Computed values

compound; space group; functional; volume per atom [Å³/atom]
trigonal TiTaC; P31m; r²SCAN+SOC; 13
rhombohedral Ga2Tl2Se3Te; R3m; HSE06+D3(BJ); 28